With r2SCAN+U, we obtain for CaNi4O8 (No. 166) a swelling on filling with Li of -2.8 %, a mean voltage on filling with Li of 3.38 V, an energy above rivals once filled with Li of 43 meV per atom, a Li atoms taken up per formula unit of 2 and a mean binding energy of Li in the voids of 3.38 eV. Calculations on wolframite nickel tungstate with r2SCAN+U yield a swelling on filling with Li of 5.8 %, a mean voltage on filling with Li of 1.43 V, an energy above rivals once filled with Li of 157 meV per atom, a Li atoms taken up per formula unit of 1 and a mean binding energy of Li in the voids of 1.43 eV. With r2SCAN+U, we obtain for FeO6SbV (No. 102) a swelling on filling with Li of 12.9 %, a mean voltage on filling with Li of 2.31 V, an energy above rivals once filled with Li of 77 meV per atom and a mean binding energy of Li in the voids of 2.31 eV. With r2SCAN+U, we obtain for K2V3O8 (P4bm) a swelling on filling with Li of -1.4 %, a mean voltage on filling with Li of 1.74 V, an energy above rivals once filled with Li of 98 meV per atom, a Li atoms taken up per formula unit of 2 and a mean binding energy of Li in the voids of 1.74 eV.